1. Mg2Cd2HgTe5 [C2]: r2SCAN+D3(BJ)-ATM volume 34 Å³ per atom